Br3CdLi [C2/m] by PET-MAD-S 1.6+D3(BJ) (machine-learned potential) → lowest zone-centre optic mode frequency (negative when imaginary) 21.09 1/cm
CoIn5Pd4 [P4/mmm] by PBEsol+SOC → near-Fermi-level density of states (DOS, window half-width ≈ 0.2 eV) 0.404 states/eV per atom, highest spin moment of any atom 0.647 μ_B, magnitude of the largest atomic orbital magnetic moment 0.052 μ_B